DFT results

When K2Ca2SbBi (P4mm, No. 99) is calculated with r2SCAN, the static k value is 12.5.

We ran LDA on Mg3ZnS4 (P-43m) and found that its static k value is 7.2.

When LiAgAl2Te3Se (Cm, No. 8) is calculated with PBEsol (remark: doubtful), the static k value is 9.4.

When thortveitite (Sc2Si2O7) ((100) biaxial strain, ε = -1.5%) is calculated with r2SCAN+D3(BJ)-ATM, the static k value is 9.6.

When zincblende MgSe (+2.4% biaxial strain in (111), no Poisson relaxation) is calculated with PBEsol, the static k value is 7.6.

We ran r2SCAN on Sr3Al2As4 (C2/c, No. 15) (at 1 gigapascals) and found that its static k value is 15.0.

When KNa2POS3 (Cm, No. 8) ((001) biaxial strain, ε = +1.5%) is calculated with r2SCAN, the static k value is 7.4.

We ran r2SCAN on CsRbOsO2F4 (Cm, No. 8) ((001) biaxial strain, ε = +1.5%) and found that its static k value is 8.6.